First-principles data

We ran HSE06 on r²SCAN geometries on an O vacancy (charge +1; the missing O was bonded to 2 In and 2 Zn; nearest metals Zn at 1.9 Å, In at 2.2 Å, In at 2.3 Å, Zn at 2.5 Å and Zn at 3.2 Å) in InGaZnO4 quenched into the amorphous state at 270 K ps⁻¹ (remark: not checked against measurements; a learned potential made the glass; this form is never the stable one in HSE06) and found that its second-moment width √M_2 of the full In, Ga and H ESR hyperfine envelope is 173.7 mT, its standard deviation of the complete electron paramagnetic resonance line shape from hyperfine coupling to all indium, gallium and hydrogen nuclei but the single largest contributor is 35.7 mT and its spin-density participation ratio normalised to a cell of about 170 atoms is 0.078. When an O vacancy (charge +1; the missing O was bonded to 1 In, 1 Ga and 1 Zn; nearest metals In at 1.9 Å, Zn at 2.0 Å, Ga at 2.7 Å, Zn at 3.4 Å and Ga at 3.5 Å) in amorphous InGaZnO_x (In/Ga/Zn molar ratio 1/2/1) is calculated with LAK on r²SCAN geometries (remark: not checked against measurements; a learned potential made the glass; it may ionize in a larger cell; this form is never the stable one in HSE06), the second-moment width √M_2 of the full In, Ga and H ESR hyperfine envelope is 376.6 mT, the standard deviation of the complete electron paramagnetic resonance line shape from hyperfine coupling to all indium, gallium and hydrogen nuclei but the single largest contributor is 13.2 mT and the spin-density participation ratio normalised to a cell of about 170 atoms is 0.044. When an O vacancy holding one H (charge 0; as H on metal; the missing O was bonded to 3 In and 1 Ga; nearest metals In at 1.8 Å, In at 2.4 Å, Ga at 2.5 Å, In at 3.5 Å and In at 3.6 Å) in amorphous InGaZnO_x (In/Ga/Zn molar ratio 2/1/1) is calculated with LAK on r²SCAN geometries (remark: not checked against measurements; a learned potential made the glass; this form is never the stable one in HSE06), the second-moment width √M_2 of the full In, Ga and H ESR hyperfine envelope is 42.6 mT, the standard deviation of the complete electron paramagnetic resonance line shape from hyperfine coupling to all indium, gallium and hydrogen nuclei but the single largest contributor is 15.2 mT and the spin-density participation ratio normalised to a cell of about 170 atoms is 0.041. We ran r2SCAN on an O vacancy (charge +1; the missing O was bonded to 1 In and 3 Zn; nearest metals Zn at 1.6 Å, In at 2.1 Å, Zn at 2.1 Å, Zn at 2.5 Å and Zn at 3.1 Å) in amorphous In-Zn oxide (In:Zn = 1:3) (remark: not checked against measurements; a learned potential made the glass; it may ionize in a larger cell; this form is never the stable one in HSE06) and found that its second-moment width √M_2 of the full In, Ga and H ESR hyperfine envelope is 34.6 mT, its standard deviation of the complete electron paramagnetic resonance line shape from hyperfine coupling to all indium, gallium and hydrogen nuclei but the single largest contributor is 20.7 mT and its spin-density participation ratio normalised to a cell of about 150 atoms is 0.107. When an O vacancy holding one H (charge 0; with one electron trapped on metals) in amorphous InGaZnO_x (In/Ga/Zn molar ratio 3/1/1) is calculated with LAK on r²SCAN geometries (remark: not checked against measurements; a learned potential made the glass; such forms are almost never the stable ones; most sites may ionize in a larger cell), the rms width of the whole ESR spectrum from In, Ga and H hyperfine splittings (mean of 5 sites) is 342.8 mT, the narrowest overall EPR linewidth (standard deviation) from In, Ga and H hyperfine interactions across 5 sites is 148.1 mT, the standard deviation σ of the entire electron paramagnetic resonance spectrum due to indium, gallium and hydrogen hyperfine splittings, largest of 5 sites is 496.5 mT and the 1σ spread over 5 sites in the rms width of the full EPR spectrum due to In, Ga and H hyperfine splittings is 145.6 mT. We ran LAK on r²SCAN geometries on interstitial H (charge 0; with a neutral H atom or a hole on O) in amorphous InGaZnO_x (In/Ga/Zn molar ratio 1/3/2) (remark: not checked against measurements; a learned potential made the glass; such forms are almost never the stable ones; most sites ionize in HSE06) and found that its rms width of the whole ESR spectrum from In, Ga and H hyperfine splittings (mean of 9 sites) is 19.9 mT, its narrowest overall EPR linewidth (standard deviation) from In, Ga and H hyperfine interactions across 9 sites is 7.0 mT, its standard deviation σ of the entire electron paramagnetic resonance spectrum due to indium, gallium and hydrogen hyperfine splittings, largest of 9 sites is 42.2 mT and its 1σ spread over 9 sites in the rms width of the full EPR spectrum due to In, Ga and H hyperfine splittings is 10.0 mT. We ran LAK on r²SCAN geometries on interstitial H (charge 0; as H on metal; nearest metals Zn at 1.8 Å, Zn at 1.9 Å, In at 2.1 Å, Zn at 2.1 Å and In at 3.2 Å) in amorphous InGaZnO_x (In/Ga/Zn molar ratio 5/1/6) (remark: not checked against measurements; a learned potential made the glass; the structure isn't a minimum in HSE06; this form is never the stable one in HSE06) and found that its second-moment width √M_2 of the full In, Ga and H ESR hyperfine envelope is 17.0 mT, its standard deviation of the complete electron paramagnetic resonance line shape from hyperfine coupling to all indium, gallium and hydrogen nuclei but the single largest contributor is 12.0 mT and its spin-density participation ratio normalised to a cell of about 160 atoms is 0.051. We ran LAK on r²SCAN geometries on an O vacancy (charge +1; the missing O was bonded to 2 In and 1 Ga; nearest metals In at 1.9 Å, In at 2.0 Å, Ga at 2.8 Å, In at 3.2 Å and In at 4.0 Å) in amorphous InGaZnO_x (In/Ga/Zn molar ratio 4/1/1) (remark: not checked against measurements; a learned potential made the glass; it may ionize in a larger cell; this form is never the stable one in HSE06) and found that its second-moment width √M_2 of the full In, Ga and H ESR hyperfine envelope is 278.4 mT, its standard deviation of the complete electron paramagnetic resonance line shape from hyperfine coupling to all indium, gallium and hydrogen nuclei but the single largest contributor is 154.1 mT and its spin-density participation ratio normalised to a cell of about 170 atoms is 0.063. When an O vacancy holding one H (charge 0; as H on metal; the missing O was bonded to 3 Ga; nearest metals Ga at 1.8 Å, Ga at 2.0 Å, Ga at 2.2 Å, Ga at 3.2 Å and Ga at 3.3 Å) in amorphous Ga2O3 is calculated with LAK on r²SCAN geometries (remark: not checked against measurements; a learned potential made the glass; this form is never the stable one in HSE06), the second-moment width √M_2 of the full In, Ga and H ESR hyperfine envelope is 194.1 mT, the standard deviation of the complete electron paramagnetic resonance line shape from hyperfine coupling to all indium, gallium and hydrogen nuclei but the single largest contributor is 18.3 mT and the spin-density participation ratio normalised to a cell of about 180 atoms is 0.020. We ran HSE06 on r²SCAN geometries on an O vacancy (charge +1; the missing O was bonded to 2 In and 2 Zn; nearest metals In at 1.9 Å, Zn at 2.2 Å, In at 2.3 Å, Zn at 2.6 Å and In at 3.4 Å) in amorphous In-Ga-Zn oxide (In:Ga:Zn = 4:2:3) (remark: not checked against measurements; a learned potential made the glass; this form is never the stable one in HSE06) and found that its second-moment width √M_2 of the full In, Ga and H ESR hyperfine envelope is 293.9 mT, its standard deviation of the complete electron paramagnetic resonance line shape from hyperfine coupling to all indium, gallium and hydrogen nuclei but the single largest contributor is 123.5 mT and its spin-density participation ratio normalised to a cell of about 170 atoms is 0.048. When an O vacancy (charge +1) in amorphous InGaZnO_x (In/Ga/Zn molar ratio 1/4/1) is calculated with HSE06 on r²SCAN geometries (remark: not checked against measurements; a learned potential made the glass; such forms are almost never the stable ones; some sites may ionize in a larger cell), the rms width of the whole ESR spectrum from In, Ga and H hyperfine splittings (mean of 29 sites) is 171.4 mT, the narrowest overall EPR linewidth (standard deviation) from In, Ga and H hyperfine interactions across 29 sites is 36.6 mT, the standard deviation σ of the entire electron paramagnetic resonance spectrum due to indium, gallium and hydrogen hyperfine splittings, largest of 29 sites is 887.9 mT and the 1σ spread over 29 sites in the rms width of the full EPR spectrum due to In, Ga and H hyperfine splittings is 202.7 mT. When an O vacancy holding one H (charge 0; with one electron trapped on metals) in amorphous In-Ga-Zn oxide (In:Ga:Zn = 2:1:2) is calculated with LAK on r²SCAN geometries (remark: not checked against measurements; a learned potential made the glass; such forms are almost never the stable ones; most sites may ionize in a larger cell), the rms width of the whole ESR spectrum from In, Ga and H hyperfine splittings (mean of 5 sites) is 374.1 mT, the narrowest overall EPR linewidth (standard deviation) from In, Ga and H hyperfine interactions across 5 sites is 106.0 mT, the standard deviation σ of the entire electron paramagnetic resonance spectrum due to indium, gallium and hydrogen hyperfine splittings, largest of 5 sites is 713.5 mT and the 1σ spread over 5 sites in the rms width of the full EPR spectrum due to In, Ga and H hyperfine splittings is 267.0 mT. When an O vacancy (charge +1; the missing O was bonded to 3 In and 1 Zn; nearest metals In at 1.8 Å, In at 2.2 Å, Zn at 2.2 Å, In at 2.8 Å and In at 3.6 Å) in amorphous InZnO_x (In/Zn = 2/1) is calculated with LAK on r²SCAN geometries (remark: not checked against measurements; a learned potential made the glass; it may ionize in a larger cell; this form is never the stable one in HSE06), the second-moment width √M_2 of the full In, Ga and H ESR hyperfine envelope is 390.6 mT, the standard deviation of the complete electron paramagnetic resonance line shape from hyperfine coupling to all indium, gallium and hydrogen nuclei but the single largest contributor is 36.2 mT and the spin-density participation ratio normalised to a cell of about 170 atoms is 0.055. When interstitial H (charge 0; as H on metal; nearest metals Zn at 1.7 Å, Zn at 1.8 Å, In at 2.4 Å, Zn at 3.2 Å and In at 3.3 Å) in amorphous In-Zn oxide (In:Zn = 1:1) is calculated with HSE06 on r²SCAN geometries (remark: not checked against measurements; a learned potential made the glass; the structure isn't a minimum in HSE06; this form is never the stable one in HSE06), the second-moment width √M_2 of the full In, Ga and H ESR hyperfine envelope is 15.2 mT, the standard deviation of the complete electron paramagnetic resonance line shape from hyperfine coupling to all indium, gallium and hydrogen nuclei but the single largest contributor is 10.5 mT and the spin-density participation ratio normalised to a cell of about 160 atoms is 0.048.